First-principles data

Task: estimate the PBEsol + dilute-defect thermodynamics result for ScAl (space group Pm-3m) (0.2 at.% excess Al) (remark: the same calculation in r2SCAN missed its lab check on diffusion in compounds; a lower path may exist).
Answer: apparent activation energy for interstitial-mediated diffusion at 300 °C, Sc interstitial, formation plus migration 5.42 eV

Measurements on Ni2Al3 (P-3m1) find a formation enthalpy of -67.5 kcal/mol (298 K).
Q: What does rev-vdW-DF2 give for δ-Ni2Al3 (space group P-3m1)?
A: The enthalpy of formation is -0.63 eV/atom.

Task: estimate the HSE06 hybrid DFT result for Au_Ga in ZnGaInO4 (space group P2/m, no. 10) (Ga and Zn ordered in rows, charge +1, spin 1/2, about Cs symmetry, nucleus: Au with 5 O at 1.98 to 2.24 Å, part of the defect, 2.24 Å from the atom with the most spin) (remark: transition-metal guests' couplings missed their lab check; the orbital term is left out, and may be large).
Answer: ¹⁹⁷Au isotropic hyperfine coupling constant -24.9 MHz and axial hyperfine constant b of the ¹⁹⁷Au nucleus (where A∥ = a + 2b) 13.0 MHz

Q: What does DFT (PBEsol) give for a 3-atom Au cluster on Ru(0001), with a full layer of H in fcc hollows (lowest form found, unreacted with the surface) (remark: the same calculation in r2SCAN+rVV10 missed its lab check)?
A: The energy per atom above the bulk-metal reference is 0.91 eV and the mean adsorption energy per atom relative to free atoms (positive = exothermic) is 2.82 eV.

Q: What does RPBE ΔSCF on r2SCAN+rVV10 geometries give for an N atom (in N2, which has no bond to the surface; bonded to N; accepting an H bond from O; one of 2 alike) of reacted N2O (split into N2 (with no bond to the surface) and O (on Ti)) on TiN(111) with a complete O monolayer at the would-be N positions and 1/3 ML of H bound to O (coverage 1.08 per nm²) (remark: its lab check passed, but had no case like this; an idealized termination; other products may be lower; a charge-transfer final state, so the main line may lie higher)?
A: The Fermi-referenced N 1s XPS binding energy calibrated to a single measured peak is 400.47 eV and the N 1s binding energy shift relative to the substrate peak is 3.25 eV.

Q: What does B2GP-PLYP-D3(BJ)//ωB97X-D3(BJ) give for the gas-phase dissociation GaMe3(OH2) → GaMe2(OH2) + CH3 (remark: not checked against measurements)?
A: The bond dissociation energy at 0 K is 3.26 eV.

Task: estimate the r2SCAN meta-GGA result for an O atom (bonded to 1 In, 1 Ga and 1 Zn; 3.54 Å from the defect) at interstitial H (charge -1; as a hydroxyl; nearest metals Zn at 2.6 Å, In at 2.7 Å, In at 2.7 Å, Zn at 2.9 Å and In at 2.9 Å) in amorphous In-Ga-Zn-O (In:Ga:Zn = 2:1:2) (remark: such values missed their lab check; a learned potential made the glass; it may ionize in a larger cell; metals trap two of the electrons, and in HSE06 such forms are almost never as stable as charge +1).
Answer: ¹⁷O quadrupolar coupling constant C_Q 4.12 MHz and asymmetry parameter of the nuclear quadrupole interaction 0.71

Q: What does DFT-LDA give for a (001) superlattice of rutile TiO2 and SnO2 (1 and 1 cation planes in turn, stress-free, space group Cmm2, the ideal rutile cell's axes a ≤ b) (remark: the same calculation in PBEsol on the r2SCAN+rVV10 structure missed its lab check)?
A: The ε_∞,aa is 5.32, the bb component of the electronic dielectric tensor is 5.32 and the optical-frequency dielectric constant for E ∥ c is 6.32.

Task: estimate the LAK on r2SCAN geometries result for a Ga atom (bonded to 4 O; 2.73 Å from the defect) at interstitial H (charge -1; as a hydroxyl; nearest metals Ga at 2.3 Å, Zn at 2.6 Å, Ga at 2.7 Å, Zn at 2.9 Å and Zn at 3.3 Å) in amorphous In-Ga-Zn-O (In:Ga:Zn = 1:3:2) (remark: such values missed their lab check; a learned potential made the glass; metals trap two of the electrons, and in HSE06 such forms are almost never as stable as charge +1).
Answer: ⁷¹Ga NMR quadrupolar coupling parameter C_Q 20.1 MHz

Q: What does transition-state theory on ωB97M-V//r2SCAN+rVV10 give for bis(ethylcyclopentadienyl)ruthenium adsorbed on a full inhibitor layer of trimethoxy(propyl)silane (bound by Si(nPr)(OMe)3 + H* → SiC5H13O2* + CH4O; 2.5 per nm²) on amorphous HfO2 with 6.7 OH per nm² (1.19 nm² cell) (remark: not checked against measurements; one patch of a glass that a learned potential made; with estimated vibrations)?
A: The activation energy for molecular desorption from the Arrhenius equation at 250 °C is 0.77 eV, the base-10 logarithm of the rate constant for desorption of the intact molecule in s⁻¹ at 150 °C is 9.0, the base-10 logarithm of the rate constant for desorption of the intact molecule in s⁻¹ at 250 °C is 10.8 and the base-10 logarithm of the rate constant for desorption of the intact molecule in s⁻¹ at 350 °C is 12.0.

Task: estimate the rev-vdW-DF2 result for the CH3CCHC(CH2)O adsorbate on a Sc/Si-terminated ScSi(010) slab (bulk axes c < a < b).
Answer: minimum adsorbate–surface C–Sc distance 2.38 Å, minimum adsorbate–surface O–Sc distance 2.00 Å, largest C-C bond length inside the adsorbate 1.52 Å and carbon–oxygen bond length in the adsorbate 1.32 Å

Q: What does r2SCAN+rVV10 give for a cluster of 5 Ru atoms on a 1L h-BN sheet (unreacted with the surface) (remark: this method missed its lab check)?
A: The energy of the heaped or upright form less the flat-lying form is -1.94 eV.

Q: What does rev-vdW-DF2 on r2SCAN+rVV10 geometries give for one NH3 molecule in SiCO glass without hydrogen (carbon content 9 at.%, represented by Si42C10O64) (at one cell's bottleneck, in a ring of 9 Si and 9 O atoms, centred 2.38 Å from the nearest atom of the undisturbed glass, closest contact H to O 2.22 Å) (remark: not checked against measurements; the glass is a bond-switching model; for the intact gas, which may also react with the glass)?
A: The activation energy of permeability (peak of the lowest-barrier path across the glass, gas-phase reference) is 0.42 eV and the migration energy E_m (deepest site to the peak of the lowest-barrier path across the glass) is 1.66 eV.

Q: What does r2SCAN meta-GGA give for an H atom (of a hydroxyl; nearest O at 0.970 and 2.28 Å; its O has Ga at 2.08 Å (which has 5 O), Ga at 2.10 Å (5 O), Ga at 2.14 Å (5 O)) at interstitial H (charge +1; as a hydroxyl; nearest metals Ga at 2.5 Å, Ga at 2.5 Å, Zn at 2.5 Å, Zn at 2.5 Å and Ga at 2.6 Å) in amorphous Ga-Zn oxide (Ga:Zn = 5:1) (remark: such values missed their lab check, which had only other elements; a learned potential made the glass; includes a lasting rearrangement of the glass)?
A: The ²H C_Q is 0.283 MHz and the asymmetry parameter of the nuclear quadrupole interaction is 0.04.

Task: estimate the HSE06 on r2SCAN geometries result for an O atom (bonded to 3 In; 2.98 Å from the defect) at an O vacancy holding one H (charge -1; as H on metal; the missing O was bonded to 3 In; nearest metals In at 1.8 Å, In at 1.9 Å, In at 2.2 Å, In at 3.5 Å and In at 3.5 Å) in non-crystalline In2O3 (remark: such values missed their lab check; a learned potential made the glass; it may ionize in a larger cell; metals trap two of the electrons, and in HSE06 such forms are almost never as stable as charge +1).
Answer: ¹⁷O quadrupolar coupling constant C_Q 5.70 MHz

Task: estimate the ωB97M-V//r2SCAN+rVV10 result for tricarbonyl(1,3-cyclohexadiene)ruthenium adsorbed on a-Si3N4 slab terminated by NH2 (4.3 nm⁻²) and NH (4.3 nm⁻²) (1.16 nm² cell) (remark: not checked against measurements; one patch of a glass that a learned potential made; the slab has a lower form).
Answer: adsorption energy for molecular (undissociated) adsorption, negative if favorable -0.86 eV

Task: estimate the HSE06 on r2SCAN geometries result for a Zn atom (bonded to 4 O; 3.59 Å from the defect) at interstitial H (charge -1; as H on metal; nearest metals Zn at 1.7 Å, Zn at 1.8 Å, Zn at 2.4 Å, Zn at 2.6 Å and Zn at 2.6 Å) in amorphous In-Ga-Zn-O (In:Ga:Zn = 1:1:4) (remark: such values missed their lab check; a learned potential made the glass; usually not the lowest form at this charge).
Answer: QCC C_Q for Zn-67 17.1 MHz

Task: estimate the LC-ωPBE-D3(BJ)/SMD//B3LYP-D4 result for Si-H bond oxidation by H2O2 in aqueous solution (Si cluster model Si(SiH3)2F-H) (3 further explicit waters, etchant at 1 mol/L, multistep oxidation) (remark: this method missed its lab check).
Answer: G(reactant complex) − G(separated reactants) at 25 °C 22.8 kJ mol⁻¹, ΔG_IM relative to the sum of the isolated reactants (adduct intermediate, T = 25 °C) 39.6 kJ mol⁻¹, ΔG‡ of TS2 measured from the separated reactants at 25 °C (H–O formation with Si–H and O–O scission) 123.1 kJ mol⁻¹ and Gibbs energy ΔG of the post-reactive complex relative to the reactants at infinite separation (25 °C) -420.4 kJ mol⁻¹

Task: estimate the optB88-vdW//rev-vdW-DF2 result for the dissociation of adsorbed AlHI into adsorbed AlI and H on the Al/Ni-terminated NiAl(110) surface (remark: the same calculation in rev-vdW-DF2 missed its lab check).
Answer: forward activation barrier from the adsorbed reactant 0.08 eV

Q: What does ωB97M-V/C-PCM//B3LYP-D4 give for the oxidation of the Ge–H bond in the Ge cluster model GeH(GeH3)2-H by H2O2 in aqueous solution (no further explicit waters, etchant at 1 mol/L, one-step oxidation) (remark: this method missed its lab check; a closed shell was kept, though an open one is lower; probably too high, as this functional overestimates saddles with a long O-O bond)?
A: The Gibbs energy of the transition state relative to the separated reactants (Ge-O forms, H-O forms, Ge-H breaks, O-O breaks and H transfer, 25 °C) is 171.0 kJ/mol.

Q: What does B2GP-PLYP-D3(BJ)//ωB97X-D3(BJ) give for the gas-phase dissociative ionization e⁻ + SnH2Et2 → SnH2Et + C2H5⁺ + 2 e⁻ (remark: not checked against measurements)?
A: The 0 K thermochemical threshold energy is 10.79 eV.

Task: estimate the r2SCAN+rVV10 result for the reaction SiH3Cl(g) → SiH3* + Cl* (dissociative adsorption; SiH3 goes to the Si rest atom and Cl to the Si adatom) at an adatom and the nearest rest atom (bare Si and bare Si) on clean Si(111)-2×2 with adatoms (1.54 nm² cell) (remark: its k-points omit Γ, so the gap may be too wide).
Answer: vacuum-referenced highest occupied level of the unreacted slab -5.12 eV and slab LUMO energy relative to vacuum before the reaction step -4.34 eV

Task: estimate the scalar-relativistic r2SCAN result for a single gas-phase pair of neutral Zr and Sn atoms (lowest electronic state found).
Answer: HOMO eigenvalue at an interatomic distance of 0.3 Å -3.97 eV, HOMO eigenvalue at an interatomic distance of 0.35 Å -4.74 eV, HOMO eigenvalue at an interatomic distance of 0.4 Å -3.92 eV, HOMO eigenvalue at an interatomic distance of 0.45 Å -3.86 eV, HOMO eigenvalue at an interatomic distance of 0.5 Å -4.84 eV and HOMO eigenvalue at an interatomic distance of 0.6 Å -3.98 eV

Q: What does rev-vdW-DF2 give for HBr on unpassivated, bare Ta(110) (coverage 0.81 per nm², reacted: split into Br (on Ta) and H (on Ta), 1 Br-H bond opened) (remark: the same calculation in r2SCAN+rVV10 missed its lab check; other products may be lower)?
A: The reactive adsorption energy relative to the gas-phase molecule (negative = exothermic) is -3.64 eV.